When the (V_O–C_O) defect complex in monoclinic HfO₂ (first O site 4-coordinate by Hf, mean 2.20 Å, second O site 4-coordinate by Hf, mean 2.20 Å, spin-only moments 1 μB (charge -1) and 0 μB (charge -2), charge -1 in a higher-lying local minimum) is calculated with DD-r²SCAN (remark: the host also self-traps holes; such values missed their lab check), the full width at half maximum of the emission band at 0 K for hole capture at charge -2 is 0.48 eV.

We ran DFT-HSE06 on interstitial Cu in alpha-Al2O3 (space group R-3c) (net spin 2 μB at charge +3 and 1 μB at charge +2) (remark: such values missed their lab check) and found that its PL FWHM (0 K, electron capture, initial charge +3) is 0.73 eV.

We ran DFT-r2SCAN on the (V_C–P_C) defect complex in 4H-SiC (space group P6₃mc, hexagonal) (first defect on the hexagonal (h) and second on the cubic (k) C site, net magnetic moment 0 μB when the charge is +1 and 1 μB when it is 0) (remark: one charge is never the lowest (negative U); such values missed their lab check) and found that its full width at half maximum of the emission band at 0 K for hole capture at charge 0 is 0.39 eV.

We ran HISS on Ag_Hf in ordered Hf₀.₅Zr₀.₅O₂ (space group Pc, monoclinic) (total magnetization (μB): 1 for q = -2, 0 for q = -3) (remark: the host also self-traps holes; such values missed their lab check) and found that its full width at half maximum of the emission band at 0 K for hole capture at charge -3 is 0.56 eV.